crystal; space group; system; functional; remark; result
single gas-phase pair of neutral Fe and Co atoms; -; lowest-energy spin-unrestricted solution found; scalar-relativistic r2SCAN; -; expectation value of S² (2 Å apart) 15.9
reaction InHCl(g) → InCl(g) + H(g); -; -; PBE0-D3(BJ)//ωB97X-D3(BJ); not checked against measurements; bond dissociation energy at 0 K 0.78 eV
gas-phase dissociative electron attachment e⁻ + InMeBr2 → InMeBr + Br⁻; -; -; B2GP-PLYP-D3(BJ)//ωB97X-D3(BJ); not checked against measurements; thermochemical threshold energy at 0 K 0.17 eV
Si27C18O45H54 model of organosilicate glass (SiCOH) with a methyl-to-silicon ratio of 2:3; -; reaction Si-O + HBr → Si-Br + H-O of one molecule with one Si-O bond, one representative site, d(Si–O) = 1.61 Å, ∠Si–O–Si = 145°, attacked Si bound to 4 O, leaving O to 2 Si; transition-state theory on r2SCAN+rVV10; "not checked against measurements; the glass is a bond-switching model; rough, as the saddle's unstable mode wasn't resolved; no tunnelling or back reaction"; log10 of the prefactor in s⁻¹ (including the zero-point term, 900 °C) 11.2
amorphous Ga-Zn oxide (Ga:Zn = 1:5); -; "O atom (bonded to 1 Ga and 3 Zn; 3.14 Å from the defect) at an O vacancy (charge +2; the missing O was bonded to 4 Zn; nearest metals Zn at 2.1 Å, Zn at 2.3 Å, Zn at 2.3 Å, Zn at 2.4 Å and Zn at 2.9 Å)"; r²SCAN; "such values missed their lab check; a learned potential made the glass"; "quadrupole coupling C_Q of ¹⁷O -2.10 MHz; field-gradient asymmetry η 0.53"
amorphous HfO2 with 6.7 OH/nm²; -; reaction SiMe3Cl → SiMe3* + Cl* (SiMe3Cl = chlorotrimethylsilane), lateral cell area: 1.19 nm²; ωB97M-V//r2SCAN+rVV10; "not checked against measurements; one patch of a glass that a learned potential made"; reaction energy (from the separated reactants to the adsorbed products, with the surface annealed) -1.65 eV
hexagonal lanthanum sesquioxide; P-3m1, #164; H in an interstitial position adjacent to H in an interstitial position, charge +2, at a 4-fold site of O, C1 but nearly Cs symmetry, local vibrational mode: the highest of 6, shared by the defect's H and H; r²SCAN; -; "isotope shift of the harmonic wavenumber (D in place of H at both of the defect's H) -856.6 cm-1; harmonic H/D wavenumber ratio (D in place of H at both of the defect's H) 1.369; isotope shift of the harmonic wavenumber (¹⁸O in place of ¹⁶O at an O 0.99 Å from the defect's H) -8.2 cm-1"
reaction Co(CH3CH(CH3)NCHCHNC(CH3)CH3)(iPr-dad)* → Co(iPr-dad)* + CH3CH(CH3)NCHCHNC(CH3)CH3* on Al/Co-terminated CoAl(110); -; iPr-dad: 1,4-diisopropyl-1,4-diazabutadiene; r2SCAN+rVV10//rev-vdW-DF2; "the same calculation in rev-vdW-DF2 missed its lab check; the program warned about an electronic state; the energy of spin polarization is rev-vdW-DF2's; the barrier may be far too high, as the path may not begin at the reactant's lowest pose; the slab's lower magnetic state isn't used"; activation barrier from the adsorbed reactant 1.61 eV
gas-phase dissociative ionization e⁻ + PCl2(OEt) → PCl2⁺ + OEt + 2 e⁻; -; -; B2GP-PLYP-D3(BJ)//ωB97X-D3(BJ); "not checked against measurements; a structure keeps a stray imaginary mode"; thermochemical threshold energy at 0 K 12.33 eV
non-crystalline In–Ga–Zn oxide with [In]:[Ga]:[Zn] = 4:1:1; -; "O atom (bonded to 3 In and 1 Zn; 3.34 Å from the defect) at interstitial H (charge +1; as a hydroxyl; nearest metals In at 2.5 Å, In at 2.6 Å, In at 2.8 Å, Ga at 3.1 Å and In at 3.1 Å)"; LAK on r2SCAN geometries; "such values missed their lab check; a learned potential made the glass"; quadrupole coupling C_Q of ¹⁷O 2.74 MHz
hafnium zirconate; Pc, #7; Al-on-Zr substitution, polar orthorhombic phase, Hf and Zr in alternate (001) planes, charge 0, spin 1/2, about C1 symmetry, nucleus: Zr with 7 O at 2.03 to 2.31 Å, 4.79 Å from the atom with the most spin; PBEsol on HSE06 geometries; "a lower, rearranged state exists; the isotropic part is numerically unsure by about 3 MHz; the isotropic part lacks core polarization"; isotropic ⁹¹Zr hyperfine coupling a -2.58 MHz
the reactant complex of the gas-phase ligand exchange Si(CH3)3(N(CH3)2) + AlCl3 → SiCl(CH3)3 + Al(N(CH3)2)Cl2; -; singlet; r2SCAN-D4//ωB97X-D3(BJ); not checked against measurements; enthalpy at 298 K relative to the separated reactants -165.5 kJ/mol